- (110) MnRhPtAl surface in F-43m, 6.4-Å-thick slab: PBEsol+DMFT maximum dynamically screened moment of a d shell in the paramagnetic state 4.094 μ_B, largest instantaneous d-shell magnetic moment 4.176 μ_B
- (100) ZrTiZnGa surface in I-4m2, 4.1-Å-thick slab: PBEsol+DMFT maximum dynamically screened moment of a d shell in the paramagnetic state 1.015 μ_B, largest instantaneous d-shell magnetic moment 1.867 μ_B
- WRu2Pt in Cmcm: PBEsol+DMFT maximum dynamically screened moment of a d shell in the paramagnetic state 0.088 μ_B, largest instantaneous d-shell magnetic moment 1.530 μ_B, quasiparticle mass enhancement 1.131
- Ti2FeIr in Fm-3m, Ni-on-Fe substitution, substitution level 1/8: PBEsol+DMFT maximum dynamically screened moment of a d shell in the paramagnetic state 0.889 μ_B, largest instantaneous d-shell magnetic moment 1.872 μ_B
- (001) iron monoaluminide surface in Imma, 12.3-Å-thick slab: PBEsol+DMFT maximum dynamically screened moment of a d shell in the paramagnetic state 2.038 μ_B, largest instantaneous d-shell magnetic moment 2.402 μ_B
- Cs2AuMnBr6 in I4/mmm: PBEsol+DMFT maximum dynamically screened moment of a d shell in the paramagnetic state 4.332 μ_B, largest instantaneous d-shell magnetic moment 4.410 μ_B
- Co4N in Pm-3m, Zn substituting for Co (12-fold site), 1 in 32: PBEsol+DMFT maximum dynamically screened moment of a d shell in the paramagnetic state 1.742 μ_B, largest instantaneous d-shell magnetic moment 1.919 μ_B
- RhCo3Pt2 in P-3m1, (10-10) surface, 4.6 Å film: PBEsol+DMFT maximum dynamically screened moment of a d shell in the paramagnetic state 1.632 μ_B, largest instantaneous d-shell magnetic moment 1.928 μ_B, quasiparticle mass enhancement 3.612
- Fe2Co2Al in R-3m: PBEsol+DMFT maximum dynamically screened moment of a d shell in the paramagnetic state 2.189 μ_B, largest instantaneous d-shell magnetic moment 2.536 μ_B
- MnGa2S2Se2 in P1: PBEsol+DMFT maximum dynamically screened moment of a d shell in the paramagnetic state 4.780 μ_B, largest instantaneous d-shell magnetic moment 4.804 μ_B
- CrPS3Te, Zn substituting for Cr in a sheet, 1 in 6: PBEsol+DMFT maximum dynamically screened moment of a d shell in the paramagnetic state 3.139 μ_B, largest instantaneous d-shell magnetic moment 3.360 μ_B
- Hf2VCN2 in P3m1, Ti substituting for Hf (next to 6 N), 1 in 8: PBEsol+DMFT (remark: doubtful: the cells may differ in a second way, such as a distortion that only some of them made, so their differences needn't come from the stated change) maximum dynamically screened moment of a d shell in the paramagnetic state 0.448 μ_B, largest instantaneous d-shell magnetic moment 1.853 μ_B
- Ni6In2BiSb in P-6m2, neutral missing In atom, cell size N_atoms = 30: PBEsol+DMFT maximum dynamically screened moment of a d shell in the paramagnetic state 0.147 μ_B, largest instantaneous d-shell magnetic moment 0.993 μ_B
- Ba2CaRuSe6 in C2/m: PBEsol+DMFT maximum dynamically screened moment of a d shell in the paramagnetic state 0.228 μ_B, largest instantaneous d-shell magnetic moment 1.302 μ_B, quasiparticle mass enhancement 1.209
- (110) Ru2IrSi3 surface in P4/mmm, 4.2-Å-thick slab: PBEsol+DMFT maximum dynamically screened moment of a d shell in the paramagnetic state 0.112 μ_B, largest instantaneous d-shell magnetic moment 1.446 μ_B, quasiparticle mass enhancement 1.129
- Sr3CaFe4O12 in Amm2: PBEsol+DMFT maximum dynamically screened moment of a d shell in the paramagnetic state 3.692 μ_B, largest instantaneous d-shell magnetic moment 3.861 μ_B
- CuMnSeTe in Cm: PBEsol+DMFT maximum dynamically screened moment of a d shell in the paramagnetic state 4.197 μ_B, largest instantaneous d-shell magnetic moment 4.269 μ_B
- Ti4Mn4VFe3Al4 in P-43m: PBEsol+DMFT maximum dynamically screened moment of a d shell in the paramagnetic state 2.198 μ_B, largest instantaneous d-shell magnetic moment 2.757 μ_B
- Zr4NbN4 in I4/m: PBEsol+DMFT maximum dynamically screened moment of a d shell in the paramagnetic state 0.148 μ_B, largest instantaneous d-shell magnetic moment 1.663 μ_B
- (11-20) NaMgCuF6 surface in P312, 5.1-Å-thick slab: PBEsol+DMFT maximum dynamically screened moment of a d shell in the paramagnetic state 1.799 μ_B, largest instantaneous d-shell magnetic moment 1.845 μ_B
- orthorhombic zinc silicon nitride, Mo-on-Si substitution, substitution level 1/8: PBEsol+DMFT maximum dynamically screened moment of a d shell in the paramagnetic state 1.719 μ_B, largest instantaneous d-shell magnetic moment 2.173 μ_B
- Mg3RhPd2Ga3 in P-62m, In substituting for Mg, 1 in 9: PBEsol+DMFT maximum dynamically screened moment of a d shell in the paramagnetic state 0.075 μ_B, largest instantaneous d-shell magnetic moment 1.129 μ_B
- MnGaGe in P4/nmm, Pt-on-Ga substitution, substitution level 1/8: PBEsol+DMFT maximum dynamically screened moment of a d shell in the paramagnetic state 2.072 μ_B, largest instantaneous d-shell magnetic moment 2.662 μ_B
- Hf5Mn4Ru in P4/mmm: PBEsol+DMFT maximum dynamically screened moment of a d shell in the paramagnetic state 1.555 μ_B, largest instantaneous d-shell magnetic moment 2.455 μ_B, quasiparticle mass enhancement 2.268
- Ca2MnAlO5 in Cm, Si-on-Al substitution, substitution level 1/4: PBEsol+DMFT maximum dynamically screened moment of a d shell in the paramagnetic state 4.262 μ_B, largest instantaneous d-shell magnetic moment 4.344 μ_B
- Sr2MnCu3As4 in P-4m2, P substituting for As (site 2 of 3), 1 in 16: PBEsol+DMFT (remark: not the ground state) maximum dynamically screened moment of a d shell in the paramagnetic state 3.734 μ_B, largest instantaneous d-shell magnetic moment 3.837 μ_B
- HfZrTi2N4 in P4/mmm: PBEsol+DMFT maximum dynamically screened moment of a d shell in the paramagnetic state 0.155 μ_B, largest instantaneous d-shell magnetic moment 1.457 μ_B
- YCo2P2 in P-3m1, neutral missing Co atom, cell size N_atoms = 30: PBEsol+DMFT maximum dynamically screened moment of a d shell in the paramagnetic state 0.154 μ_B, largest instantaneous d-shell magnetic moment 1.418 μ_B
- Mn6Al11Tl in C2/m, near configuration: PBEsol+DMFT (remark: not the ground state) maximum dynamically screened moment of a d shell in the paramagnetic state 2.293 μ_B, largest instantaneous d-shell magnetic moment 2.796 μ_B
- Mg4IrNiIn2 in P-6m2, Al-on-Mg substitution (next to 3 In, 3 Ir, 4 Mg and 1 Ni), with 25% aluminum: PBEsol+DMFT maximum dynamically screened moment of a d shell in the paramagnetic state 0.032 μ_B, largest instantaneous d-shell magnetic moment 0.939 μ_B
- Ti2Pd2In, (100) surface slab, ~11 Å thick, indexed on the ordered crystal's axes: PBEsol+DMFT maximum dynamically screened moment of a d shell in the paramagnetic state 0.643 μ_B, largest instantaneous d-shell magnetic moment 1.736 μ_B, quasiparticle mass enhancement 1.361
- Fe11Si5 in Pm-3m: PBEsol+DMFT maximum dynamically screened moment of a d shell in the paramagnetic state 2.370 μ_B, largest instantaneous d-shell magnetic moment 2.626 μ_B